Simulation summary

NiSiTh (I41md), (100) face, 8.1 Å film; r2SCAN; density of states within about 0.2 eV of the Fermi energy: 0.761 states/eV per atom
C2NbTa (I41/amd), (101) face, 4.0 Å film; PBEsol; density of states within about 0.2 eV of the Fermi energy: 0.372 states/eV per atom
AuSb2Sn (Cmmm); HSE06; density of states within about 0.2 eV of the Fermi energy: 0.389 states/eV per atom; average Fermi velocity: 10.68 10⁵ m/s
As6Ca3Hf2Y (C2/m), (010) face, 11.9 Å film; MS0; density of states within about 0.2 eV of the Fermi energy: 0.322 states/eV per atom
CeSi2 (I41/amd), (110) face, 8.6 Å film; BEEF-vdW (remark: doubtful: the average over energy may be far from the value at the Fermi level itself, and can even change the other way); density of states within about 0.2 eV of the Fermi energy: 2.316 states/eV per atom
Al5Co2NiRu2 (R-3m), (11-20) face, 4.1 Å film; r2SCAN; density of states within about 0.2 eV of the Fermi energy: 0.658 states/eV per atom; spin polarization P close to the Fermi level: -19.67 %; largest on-site spin moment: 1.653 Bohr magnetons
Cr3Si4 (I4/mmm), (110) face, 8.5 Å film; LDA; density of states within about 0.2 eV of the Fermi energy: 0.539 states/eV per atom
MoSiZr (Pnma), (100) face, 10.4 Å film; BLYP; density of states within about 0.2 eV of the Fermi energy: 0.699 states/eV per atom